Calculated properties

Crystal & Symmetry & Case & Functional & Mean atomic volume [A^3/atom] \\
\hline
B20 CoSi & P213 & +1.2% uniaxial strain along [110] & PET-OMat-S (machine-learned potential) & 10.9 \\
Mg2ZnN2 & I4/mmm & - & DFT (LDA) & 11.6 \\